First-principles data

Q: What does r²SCAN+rVV10 give for Mg-Hf co-doped h-BN-like AlN (16.7% Mg, 16.7% Hf of cation sites), constrained to be planar (epitaxially strained to the (0001) plane of the wurtzite phase at -2% biaxial strain, single Al32Mg8Hf8N48 SQS)?
A: The average effective coordination number of Al is 3.3, the average length of bonds to Al is 1.802 Å, the average effective coordination number of Mg is 3.6, the average length of bonds to Mg is 1.943 Å, the average effective coordination number of Hf is 4.1 and the average length of bonds to Hf is 2.001 Å.